YbPb3 (Pm-3m): theory against experiment

### Band gap
| source | value | notes |
|---|---|---|
| DFT (r2SCAN) | 0.00 eV | calculated |
| DFT (PBEsol) | 0.00 eV | calculated |
| HISS+SOC | 0.00 eV | calculated |
| hybrid DFT (HSE06) | 0.00 eV | calculated |
| r2SCAN+SOC | 0.00 eV | calculated |
| experiment | 0 eV | L1_2, a metal, no gap |